Simulation summary

Formula, Symmetry, Method, Result, experimental value
MoHg2P2S2, P3m1, r²SCAN+rVV10, bulk modulus 42 GPa, -
Li2SnSe3, Cc, PBE, density 3.88 g/cm³; energy above competing phases -17 meV/atom; cohesive energy 3.21 eV/atom, "Li2SnSe3 (monoclinic): density 4.078 g/cm³ (single crystal, calculated from X-ray cell)"
Cs2SrCaBr6, C2/m, optB86b-vdW, volume 38.1 Å³/atom, -
Sr2NiPtO6, C2/m, r²SCAN, energy of formation -1.73 eV/atom, -
TlBF4, C2/c, r²SCAN+rVV10, calculated least direct gap 6.24 eV, -
MnIr2Al4, Immm, r²SCAN, energy of formation -0.59 eV/atom, -
Sr3TiO5, C2, r²SCAN, net moment 0.00 μB/atom, -
LaPt2Al, P6_3/mmc, r²SCAN, density 11.07 g/cm³; energy above competing phases 35 meV/atom; cohesive energy 5.92 eV/atom; states at Fermi level 0.47 per eV per atom, -
Ra2HfWO6, I4/mmm, r²SCAN+U, largest atomic moment 0.92 μB; magnetisation 0.00 T; lead of parallel spins over the best other order -56 meV per magnetic atom, -
Cs2Hg3Se4, Ibam, r²SCAN+rVV10, volume 32.1 Å³/atom, -
Eu2C6S, P-3m1, r²SCAN, net moment 1.56 μB/atom, -
Sb2Se2S, P2_1/m, r²SCAN, net moment 0.00 μB/atom, -
Mn2CrO4, Imma, r²SCAN+U, density 4.89 g/cm³; energy above competing phases 23 meV/atom, -
Th2Pa2U, C2/m, PBE, energy of formation 0.19 eV/atom, -
TcCl3, R-3c, r²SCAN, density 4.03 g/cm³; energy above competing phases 86 meV/atom; cohesive energy 3.39 eV/atom; states at Fermi level 0.22 per eV per atom, -
Cs4BaMnSe4, I-4, PBE, calculated least direct gap 1.68 eV, -